crystal  symmetry  case  theory  remark  result
the third transition state in the aqueous cleavage of the Si-O bond of Si(OSiH3)F2-OSiH3 (a cluster model of SiO2) by acid hydrolysis with H3O⁺  -  4 further explicit waters, etchant at 1 mol/L, associative path; at this point: Si-O breaks  B3LYP-D4/C-PCM  -  distance between the central Si and the leaving O 2.262 Å; modulus of the imaginary frequency ωi 158 1/cm
fluorinated anatase TiO2(101), with 5.2 terminal F and 5.2 bridging F per nm²  -  O atom (bonded to H and C; donating an H bond to F) of intact adsorbed acetic acid, coverage 0.86 per nm²  HSE06 ΔSCF on r²SCAN+rVV10 geometries  its lab check passed, but had no case like this  EB(O 1s) (adsorbate-free surface E_vac = 0, calibrated to one experimental line) 540.73 eV; O 1s relative binding energy (substrate line set to zero) 3.20 eV
CH3(ads) on (Al,Co)-terminated CoAl(110) with Al(CH3)(ads) already present at 6.6 nm⁻²  -  0.91 nm² cell  rev-vdW-DF2  the layer rearranges into a higher form than its reference, and a lower one may exist  net Bader charge of the adsorbate -0.37 e; adsorption-induced work function change -0.03 eV; wavenumber of the stiffest harmonic adsorbate mode 2996 1/cm
NbAl3  I4/mmm  Cl at a vacancy trap on the Al sublattice, the lowest of the inequivalent Al sites, Cl next to 4 Nb and 8 Al  DFT-r2SCAN  rough, from a coarse k-mesh  relaxation volume ΔV_rel 3.7 Å³
SiO2/Al0.25Ga0.75N (polar faces)  -  Al atom (bonded to 1 O at 1.80 Å and 3 N at 1.85 to 1.88 Å; bonded to the added O; 1.5 Å into the Al0.25Ga0.75N from the interface at the N face (000-1) of Al0.25Ga0.75N) at an N dangling bond (backed by two Ga and one Al) with O in place of the N (charge 0; 1.1 Å into the Al0.25Ga0.75N from the interface at the N face (000-1) of Al0.25Ga0.75N) in a stack  HSE06 ΔSCF  atoms' shifts narrowly missed their lab check; one small model of the interface; the frozen core made Al's shifts 12% off in test molecules  EB(Al 2p, with defect) − EB(Al 2p, same atom without defect) 0.23 eV
bare GaN(10-10)  -  band of the C-H stretch of CH3 bonded to N (one mode per cell) at the reacting site after the step Hf(NMe2)4 → Hf(NMe2)3* + NMe2*, 1.0 nm² cell  DFT-PBEsol  not checked against measurements; the product may have lower forms  out-of-plane IR intensity per cell 0.1 km/mol
a free-standing (111) film of 6 cation layers cut from monoclinic (P21/c) HfO2  -  bare, doped with 1 La for Hf and 1 interstitial H per 49 Å² cell, dopants in the outermost cation layer  r²SCAN+rVV10  this method missed its lab check  E_seg(La) relative to mid-slab sites (negative if the segregated site is preferred) -2.933 eV per La
AlN  -  nearest-neighbor Ca_{Al}–B_{Al} pair, in its lowest form at each charge  DFT-r2SCAN  not checked against measurements  relaxation volume at charge -1, Fermi level at the top of the valence band 6.3 Å³; relaxation volume for q = -1, EF at the CBM -0.4 Å³; change in formation energy per unit tensile biaxial strain in the (001) plane for charge state -1 with the Fermi level at the valence band maximum -339 meV/%; strain derivative of the defect formation energy for uniaxial stress along [100] (tensile strain positive), charge state -1, EF at the VBM, minimum over defect orientations -168 meV/%; strain coefficient of the formation energy (tension positive) for uniaxial loading along [100] with free lateral relaxation, most positive over orientations, charge -1, Fermi level at EV -26 meV/%
bare Al(100) slab  -  one impact of a neutral 25 eV Ar atom, incident along the normal, on a line that passes 1.06 Å from Al at the top and 1.96 Å from Al at the top, slab at 0 K, depths below the host's highest atom, negative above it  r²SCAN molecular dynamics  one trajectory, not a mean  change in potential energy ΔU at t = 326.5 fs 5.67 eV
amorphous In-Ga-Zn oxide (In:Ga:Zn = 2:1:1)  -  O atom (bonded to 3 In and 1 Zn at 2.05 to 2.23 Å), defect-free, quenched sample 8  DFT-r2SCAN  such values missed their lab check; a learned potential made the glass  NQCC C_Q for ¹⁷O -2.05 MHz; asymmetry parameter of the nuclear quadrupole interaction 0.60
Au_6/m-HfO2(-111) with 2.3 terminal OH/nm² and 2.3 bridging OH/nm²  -  lowest flat-lying form  r²SCAN+rVV10  the flat form isn't level  minimum Au–Au distance within the cluster 2.55 Å; nearest-neighbour distance to surface O 2.17 Å; Bader net charge on the supported cluster (positive = electron-deficient) -0.22 e; Hirshfeld-partitioned net spin moment on the supported cluster 0.0 μB; cluster/support interaction energy with the isolated cluster kept at its adsorbed geometry (positive for attraction) 5.44 eV
an extra Ga atom in amorphous Mo2C  -  relaxed from the largest voids, mean over sites  DFT-r2SCAN  not checked against measurements; a learned potential made the glass  formation energy in the Ga-rich limit (bulk Ga reference) 1.22 eV
acetic acid adsorbed on graphite(0001)  -  coverage 0.77 per nm², intact  RPBE-D3//r²SCAN+rVV10  -  energy of adsorption, negative when adsorption is favorable -0.30 eV
the reaction CH3* → CH2* + H* on Rh(100)  -  -  harmonic transition-state theory on r²SCAN+rVV10//rev-vdW-DF2  the same calculation in rev-vdW-DF2 missed its lab check on barriers  200 °C forward rate constant, log10(k/s⁻¹) 10.2; 300 °C forward rate constant, log10(k/s⁻¹) 10.7; 400 °C forward rate constant, log10(k/s⁻¹) 11.1; log10 of the reverse reaction rate per site in s⁻¹ at unit coverages and 300 °C 6.5
cubic rocksalt (B1) ZnS with 41.7% magnesium substitution on the cation sublattice  -  stress-free, one quasi-random Zn28Mg20S48 cell  DFT (LDA)  the same calculation in r2SCAN+rVV10 missed its lab check  ΔE relative to wurtzite 251.4 meV per formula unit
Al3Zr  I4/mmm  freestanding 1.27-nm-thick (110)-oriented thin film, D023 structure, 9 atomic layers, both faces Al-terminated, 300 K, current along [1-1-1]  PBEsol + non-self-consistent spin-orbit coupling on rescaled r²SCAN geometries  not checked against measurements  Sharvin conductance per unit width 4.91 G₀/nm; G_ballistic/A 0.300 ×10¹⁵ S/m²; ballistic conductance per unit area relative to bulk 0.952; electrical conductivity normalized to the bulk value for the same constant relaxation time 0.822
Ge  -  nearest-neighbor N_{Ge}–Ga_{Ge} pair, at the measured lattice, charge -1, spin 1/2, about C3v symmetry, nucleus: Ge with 4 Ge at 2.45 to 2.48 Å, 4.21 Å from the atom with the most spin, mean of 6 alike  r²SCAN on HSE06 geometries  the cell is far too small for this state; sensitive to the k-mesh  N↑ − N↓ in the atom's Voronoi cell 0.017 electrons
SiF3CH3 + HF → SiF4 + CH4 (gas-phase protonolysis)  -  -  transition-state theory with Eckart tunneling on ωB97M-V//ωB97X-D3(BJ)  this method missed its lab check on rates  log10 of the fraction of collisions leading to reaction at 100 °C (high-pressure limit) -24.5; log10 of the fraction of collisions leading to reaction at 200 °C (high-pressure limit) -20.3; log10 of the fraction of collisions leading to reaction at 300 °C (high-pressure limit) -17.5; log10 of the fraction of collisions leading to reaction at 400 °C (high-pressure limit) -15.5
Ru2Al3  I4/mmm  Re migration by the vacancy mechanism, on Ru's site, paired with a vacancy of Ru, rich limits set by the pure elements or spontaneous vacancies, ignoring other compounds  optB86b-vdW on r²SCAN geometries  the same calculation in r2SCAN missed its lab check; diffusion in real samples may be far faster  activation energy of diffusion with equilibrium vacancies, Ru-rich 5.02 eV; activation energy of diffusion with equilibrium vacancies, Al-rich 3.35 eV
N/Cu(110) at a coverage of 16.7 atoms/nm²  -  recoil ejection of N from the surface, kick along the outward normal to the N atom, which has 4 N-Cu bonds to the surface and lies 0.05 Å below the highest atom, 0.72 nm² cell at 0 K, one trajectory after a recoil of 6.146 eV  r²SCAN molecular dynamics  -  change in potential energy ΔU at t = 6.02 fs 0.98 eV; change in potential energy ΔU at t = 12.94 fs 2.62 eV; change in potential energy ΔU at t = 20.2 fs 3.88 eV; change in potential energy ΔU at t = 32.44 fs 4.71 eV; change in potential energy ΔU at t = 48.85 fs 5.21 eV; change in potential energy ΔU at t = 71.31 fs 5.73 eV
α-Al2O3  R-3c  Ta on Al's site, charge -1, spin 3/2, about C3 symmetry, nucleus: Ta with 6 O at 2.11 to 2.16 Å, part of the defect and with the most spin  DFT-HSE06  -  N↑ − N↓ in the atom's Voronoi cell 2.045 electrons; local s-channel spin population (PAW-sphere projection) 0.204 electrons; p-orbital spin population in the atom's PAW sphere 0.001 electrons; atomic d spin population ρd (PAW sphere) 1.983 electrons; f-projected spin magnetization within the atom's PAW sphere 0.002 electrons
GaAs  -  nearest-neighbor V_{As}–B_{Ga} pair, charge 0, spin 1/2, about Cs symmetry, nucleus: Ga with 4 As at 2.45 to 2.49 Å, 3.92 Å from the atom with the most spin, mean of 2 alike  r²SCAN on HSE06 geometries  this charge is never the stable one  N↑ − N↓ in the atom's Voronoi cell 0.006 electrons
a Si dangling bond (backed by three N) with B in place of the Si near the interface of SiO2 on Si3N4  -  6.8 Å into the amorphous Si3N4 from interface 1  DFT-r2SCAN  one site in one model; a metastable level in HSE06; the carrier is trapped on other atoms nearby; the same calculation in HSE06 missed its lab check  thermodynamic charge-state transition energy (-1/-2) measured from the valence band top of amorphous Si3N4 1.96 eV
ferroelectric o-phase (Pca21) ZrO2 (111) layer between two grounded Ru (0001) contacts  -  6 cation planes thick, hcp Ru strained to fit the film, abrupt single-domain model, polarization counted from cubic fluorite, with 1/2 O added for each outermost cation at its top interface  PBEsol on r²SCAN+rVV10 geometries  not checked against measurements  polarisation-induced change in mean electron barrier Δφn (both interfaces, up state minus down state) -0.04 eV; excess energy of the P↑ state over the P↓ state -0.53 J m⁻²
amorphous In-Zn oxide (In:Zn = 1:2)  -  O atom (neighbours Zn at 1.96 Å (which has 4 O), Zn at 2.01 Å (4 O), In at 2.12 Å (5 O), Zn at 2.28 Å (4 O)), defect-free, quenched sample 6, 1 eV broadening, energy scale calibrated to ZnO's measured peak  r²SCAN with a full core hole  not checked against measurements; a learned potential made the glass  absolute height of the 1st of 2 peaks in the oxygen K-edge absorption spectrum 1.06 Mb; O K-edge absorption cross section at the 2nd of 2 peaks 1.08 Mb
reaction AlCl3* → AlCl2* + Cl* on Al-terminated θ-CuAl2(001) precovered with 2.2 hfac per nm²  -  1.83 nm² cell, hfac: hexafluoroacetylacetonate  rev-vdW-DF2  this method missed its lab check on clean surfaces' barriers; the surface itself rearranges; counts from the reactant's rearranged layer; the search may have missed a lower arrangement of the layer  transition-state level on the energy profile, with the gas-phase reactant as zero -0.82 eV
Q³ α-cristobalite SiO2(101) surface (4.9 SiOH nm⁻²)  -  band of the O-H stretch of OH bonded to Si (one mode per cell) at the reacting site after the step Ta-O-H* + HfCl4 → Ta-O-HfCl3* + HCl (earlier: TaCl5 binds at O-H and loses Cl as HCl, then H2O replaces the grafted group's Cl with OH, releasing HCl (four times)), 1.6 nm² cell  DFT-PBEsol  not checked against measurements; the product may have lower forms  out-of-plane IR intensity per cell 2.0 km/mol
amorphous InGaZnO4 with 6.9 OH per nm²  -  band of the O-Zn stretch of Zn bonded to two O (mixed with the In-O stretch of O bonded to Ga, In and Zn; one mode per cell) at the reacting site after the step O-H* + O-ZnEt* → (O)2Zn* + C2H6 (earlier: ZnEt2 binds at O-H and loses Et as C2H6), 1.2 nm² cell  DFT-PBEsol  one small patch, and a learned potential made the glass; the product may have lower forms  average length of the stretching bonds 1.812 Å
Na2Si2O5 glass  -  reaction Na-O + NH3 → Na-NH2 + H-O of one molecule with one Na-O bond, at one 2.33 Å bond picked as typical, with the attacked Na bonded to 5 O, and the leaving O to 1 Si and 3 Na at angles of 94°, 101° and 113° to the bond, before the molecule comes  r²SCAN+rVV10  a learned potential made the glass  attacked-Na Bader charge 0.88 e; QTAIM charge of the leaving O atom -1.60 e
[Y(C2HO4)(H2O)6]²⁺(aq)  -  square antiprismatic, singlet, ligand bound by 2 carboxyl O, protonated at carboxyl O; ligand, in any protonation state: oxalate  B3LYP-D4/C-PCM with 12 explicit outer waters  -  ⟨r(Y–O_carboxyl)⟩ 2.458 Å; average Y–OH₂ bond length 2.400 Å; total number of HBs donated to the outer solvating waters 12; number of HOH···solute hydrogen bonds from the outer waters 5
thermal ALD of Mo5Si3 from molybdocene dihydride with subsequent SiH3N(CH3)2 doses, on the (110) face of Mo5Si3 terminated by Si  -  doses: 10 Pa for 2 s then 100 Pa for 10 s, with 5 s purges  a mean-field microkinetic model on r²SCAN+rVV10//rev-vdW-DF2 (worse than guessing on published processes)  this model missed its lab check; the model has no sink for the precursor's carbon, so any that stays limits growth; no growth of Mo5Si3, with solid SiC favoured; that may be false, as this functional puts deposition too far uphill  net growth per cycle of molybdenum at a deposition temperature of 200 °C 0.00 atoms/nm²; net growth per cycle of silicon at a deposition temperature of 200 °C 0.00 atoms/nm²; net growth per cycle of molybdenum at a deposition temperature of 400 °C 0.00 atoms/nm²; net growth per cycle of silicon at a deposition temperature of 400 °C 0.00 atoms/nm²
amorphous indium gallium zinc oxide with an atomic ratio of In:Ga:Zn = 1:3:6  -  Zn atom (with a share of the trapped electrons; neighbours O at 1.94, 1.99 and 2.01 Å; nearest metal In at 2.61 Å; 2.53 Å from the defect) at an O vacancy holding one H (charge -1; as H on metal; the missing O was bonded to 1 Ga and 2 Zn; nearest metals Ga at 1.8 Å, Zn at 1.9 Å, Zn at 2.5 Å, Ga at 2.9 Å and Zn at 3.4 Å)  LAK on r²SCAN geometries  such values missed their lab check; a learned potential made the glass; it may ionize in a larger cell; metals trap two of the electrons, and in HSE06 such forms are almost never as stable as charge +1  ⁶⁷Zn NMR quadrupolar coupling parameter C_Q -18.8 MHz; asymmetry parameter of the nuclear quadrupole interaction 0.69